DFT results

At the HSE06 hybrid DFT level, CaHgBr2 (space group R-3m) (remark: doubtful) shows an effective mass of electrons of 0.45 mₑ. At the WC level, Mg3CdSn2O8 (space group Pm) shows an effective mass of electrons of 0.26 mₑ. At the DFT (PBEsol) level, MgMoO4 (space group P4/nbm) shows an effective mass of electrons of 1.26 mₑ. At the HLE17 level, Sn2SiTe2SeS (space group Cm, #8) shows an effective mass of electrons of 0.47 mₑ. According to TASK, RbIrTe2 (space group R-3m) has an effective mass of electrons of 0.32 mₑ. According to HSE06 hybrid DFT, Zn4AsP7 (space group P1, #1) has an effective mass of electrons of 0.46 mₑ. At the rVV10 level, an isolated sheet of GeO (space group Imm2, #44) (2-layer) shows an effective mass of electrons of 1.46 mₑ. At the BEEF-vdW level, an isolated sheet of Re2SeTe3 (space group P-1, #2) (layer count 1) shows an effective mass of electrons of 1.43 mₑ. At the r2SCAN+rVV10 level, SnGeSe2 (space group P21/c, #14) shows an effective mass of electrons of 0.30 mₑ. According to rVV10, Ga4SeS3 (space group Cm) has an effective mass of electrons of 0.15 mₑ. According to HSE12, Pb2CdS3 (space group Cmcm) has an effective mass of electrons of 0.43 mₑ. According to r2SCAN meta-GGA, Cu2InAlSe4 (space group I-42m, #121) has an effective mass of electrons of 0.09 mₑ. According to GLLB-SC, SrCdH4F8 (space group F222, #22) has an effective mass of electrons of 0.88 mₑ. At the r2SCAN meta-GGA level, YSi2TaO8 (space group I-4m2, #119) shows an effective mass of electrons of 2.07 mₑ. At the r2SCAN+D3(BJ) level, an isolated sheet of As2Se3 (space group P-3m1, #164) (2-layer) shows an effective mass of electrons of 0.11 mₑ. According to r2SCAN+D4, a sheet of CaZnAsCl (space group R-3m) (1 layer) has an effective mass of electrons of 0.11 mₑ.